First-principles data

[DFT (PBEsol)] Pt3NiSi4 (Pmc21): density of states within about 0.4 eV of the Fermi energy = 0.278 states/eV per atom
[DFT (PBE)] trigonal PdMnSbBi (P3m1), +1.5% biaxial strain in the (0001) plane: density of states within about 0.4 eV of the Fermi energy = 0.567 states/eV per atom, maximum local spin moment = 3.994 μ_B
[PBE+D3] tetragonal Bi2Sr2MgCu2O8 (I4/mmm), at 6 GPa (remark: doubtful): density of states within about 0.4 eV of the Fermi energy = 0.158 states/eV per atom
[LAK] orthorhombic Ta4NiAl11 (C222): density of states within about 0.4 eV of the Fermi energy = 0.331 states/eV per atom
[DFT (PBEsol)] tetragonal LiVF4 (I41md), +1.2% biaxial strain in the (100) plane (remark: doubtful): density of states within about 0.4 eV of the Fermi energy = 0.508 states/eV per atom, DOS spin polarization near EF = 100 %
[DFT (r2SCAN)] tetragonal ZrTa7C8 (I4/mmm), +2.4% biaxial strain in the (001) plane: density of states within about 0.4 eV of the Fermi energy = 0.290 states/eV per atom
[DFT (LDA)] Mn5Ga3Al2 (C2/m), no spin: density of states within about 0.4 eV of the Fermi energy = 1.772 states/eV per atom
[DFT (PBEsol)] monoclinic CPb3 (Pm), -3.6% uniaxial strain along [100]: density of states within about 0.4 eV of the Fermi energy = 0.381 states/eV per atom, energy difference ΔE with respect to the unstrained lattice = 2.418 meV per atom, uniaxial normal stress (compression negative) = -0.657 GPa
[MS2] monoclinic ordered PdNi3Ge0.5Si3.5 (Pm): density of states within about 0.4 eV of the Fermi energy = 0.277 states/eV per atom
[DFT (PBEsol)] orthorhombic Nb3WO8 (Cmmm), -2% biaxial strain in the (010) plane: density of states within about 0.4 eV of the Fermi energy = 0.421 states/eV per atom, energy difference ΔE with respect to the unstrained lattice = 21.07 meV per atom, average of the two in-plane principal stresses (tension taken as positive) = -14.72 GPa
[DFT (PBE)] orthorhombic Hf2Ti5N7 (Immm): density of states within about 0.4 eV of the Fermi energy = 0.387 states/eV per atom
[DFT (PBE)] orthorhombic Lu2Ni3Si5 (Ibam), +2% uniaxial strain along [010]: density of states within about 0.4 eV of the Fermi energy = 0.277 states/eV per atom, energy difference ΔE with respect to the unstrained lattice = 2.646 meV per atom, uniaxial normal stress (compression negative) = 2.824 GPa